Simulation summary

- tetragonal strontium iridium indium antimonide (Sr₂Ir₄InSb₃) [P-4m2]: r²SCAN average net Bader charge per Sr atom 1.42 e, average net Bader charge per Ir atom -1.09 e, average net Bader charge per In atom 0.60 e, average net Bader charge per Sb atom 0.31 e